Simulation summary

With PET-OMAD-S (machine-learned potential), we obtain for the (0 0 1) CrB-type nickel monoboride surface (8.9 Å film) a specific surface energy of 2.6 J/m^2.
Calculations on the (1 0 0) CuNiCo surface (C2/m, #12) (12.2 Å film) with LDA (remark: doubtful: it includes the strain energy of another functional's geometry) yield a specific surface energy of 2.8 J/m^2.
With rigid-ion Morse (force field), we obtain for the (112̄0) calcium zirconium oxide surface (P3m1, #156) (5.3 Å film) a specific surface energy of 1.5 J/m^2.
Calculations on the (0 0 1) Ni₃Pd₂ surface (Immm, #71) (13.5 Å film) with PBEsol (remark: doubtful: it includes the strain energy of another functional's geometry) yield a specific surface energy of 2.1 J/m^2.
Calculations on the (101̄0) Al₅GaN₆ surface (P31m, #157) (9.4 Å film) with LDA (remark: doubtful: it includes the strain energy of another functional's geometry) yield a specific surface energy of 2.6 J/m^2.
With r2SCAN, we obtain for the (0 0 1) molybdenum dioxide surface (Fd3̄m, #227) (6.1 Å film) a specific surface energy of 0.3 J/m^2.
Calculations on the (1 0 0) ordered Sc₀.₆In₀.₄N surface (C2/m, #12) (9.2 Å film) with PBEsol yield a specific surface energy of 2.4 J/m^2.
Calculations on a (101̄0)-oriented surface of greenockite (cadmium sulphide) (10.7 Å film) with PBEsol yield a specific surface energy of 0.4 J/m^2.
Calculations on the (1 1 1) indium surface (Fm3̄m, #225) (8.3 Å film) with PBE yield a specific surface energy of 0.3 J/m^2. Experiment gives In (phase not stated) a mean surface energy of 0.674 J/m² (high temperature, printed temperature unit doubtful).
Calculations on the (0 0 1) nickel surface (6.9 Å film) with MACE-MPA-0 (machine-learned potential) yield a specific surface energy of 3.2 J/m^2. Experimentally, Ni (Fm-3m) has a mean surface energy of 2.28 J/m² (crystal-vapor).
With PBE, we obtain for the (1 0 0) TiAl3-type Ga₃Nb surface (7.7 Å film) a specific surface energy of 1.5 J/m^2.
Calculations on the (11-20) surface of InBP2 (P3m1) (7.2 Å film) with PBE (remark: doubtful: it includes the strain energy of another functional's geometry) yield a specific surface energy of 0.0 J/m^2.
With r2SCAN, we obtain for a (1 0 0)-oriented surface of costibite (cobalt antimony sulfide) (8.9 Å film) (remark: doubtful: it includes the strain energy of another functional's geometry) a specific surface energy of 1.3 J/m^2.
With PBE, we obtain for the (010) surface of TaW (Cmmm) (13.8 Å film) a specific surface energy of 2.7 J/m^2.
With MACE-MPA-0 (machine-learned potential), we obtain for the (1 1 0) ordered Mg₀.₅Zn₀.₅O surface (P4/mmm, #123) (4.3 Å film) a specific surface energy of 0.7 J/m^2.
Calculations on the (0 1 0) ordered Ta₀.₅Nb₀.₅As₀.₅P₀.₅ surface (Imm2, #44) (10.2 Å film) with PBEsol yield a specific surface energy of 2.8 J/m^2.
Calculations on the (1 1 0) MgCuFeMo surface (P4mm, #99) (3.7 Å film) with RPBE (remark: doubtful: it includes the strain energy of another functional's geometry) yield a specific surface energy of 1.4 J/m^2.
Calculations on the (0 1 0) tungsten semicarbide surface (Pbcn, #60) (9.1 Å film) with r2SCAN yield a specific surface energy of 3.2 J/m^2.
With PBE, we obtain for the (1 1 0) Ni₂WTi surface (P4/mmm, #123) (3.7 Å film) (remark: doubtful: it includes the strain energy of another functional's geometry) a specific surface energy of 2.4 J/m^2.
Calculations on the (112̄0) ZrTi₂CN₂ surface (P3m1, #156) (4.6 Å film) with LDA (remark: doubtful: it includes the strain energy of another functional's geometry) yield a specific surface energy of 3.5 J/m^2.
With PBE, we obtain for the (112̄0) WTaN₂ surface (P3m1, #156) (6.1 Å film) (remark: doubtful: it includes the strain energy of another functional's geometry) a specific surface energy of 1.3 J/m^2.
With PBE, we obtain for the (100) surface of La3Ni2B2N3 (I4/mmm) (5.6 Å film) (remark: doubtful: it includes the strain energy of another functional's geometry) a specific surface energy of 1.5 J/m^2.
Calculations on the (0 1 0) AlCuNi surface (Imm2, #44) (8.3 Å film) with r2SCAN (remark: doubtful: it includes the strain energy of another functional's geometry) yield a specific surface energy of 2.1 J/m^2.
Calculations on the (1 0 0) NiPtGeSi surface (Pmn2₁, #31) (5.2 Å film) with RPBE (remark: doubtful: it includes the strain energy of another functional's geometry) yield a specific surface energy of 1.4 J/m^2.
With PET-OMAD-S+D3(BJ) (machine-learned potential), we obtain for the (101̄0) wurtzite cadmium telluride surface (12.1 Å film) a specific surface energy of 0.4 J/m^2.
With non-SCC DFTB (tight binding), we obtain for the (0 0 1) rock-salt silicon carbide surface (Fm3̄m, #225) (8.1 Å film) a specific surface energy of 0.9 J/m^2. Measurements on SiC (phase not stated) find a mean surface energy of 2.8 J/m² (ceramic).
With r2SCAN+rVV10, we obtain for the (1 0 0) anti-Ruddlesden-Popper Ca₄P₂O surface (9.0 Å film) a specific surface energy of 1.0 J/m^2.
With PBEsol, we obtain for the (101) surface of tetragonal TlInSe2 (I4/mcm) (7.8 Å film) a specific surface energy of 0.5 J/m^2.
With vdW-DF, we obtain for the (112̄0) InNaSe₂ surface (R3̄m, #166) (7.9 Å film) (remark: doubtful: it includes the strain energy of another functional's geometry) a specific surface energy of 0.3 J/m^2.
With PBE, we obtain for the (3 1 1) rhodium metal surface (4.6 Å film) (remark: doubtful: it includes the strain energy of another functional's geometry) a specific surface energy of 2.4 J/m^2.
With SevenNet-l3i5 (machine-learned potential), we obtain for the (0 1 0) osmium diselenide surface (Pnnm, #58) (8.9 Å film) a specific surface energy of 0.8 J/m^2.
Calculations on the (0 1 0) titania surface (Pnma, #62) (7.5 Å film) with PBEsol yield a specific surface energy of 0.4 J/m^2. Experiment gives TiO2 (rutile, P42/mnm) a mean surface energy of 2.2 J/m² (surface enthalpy).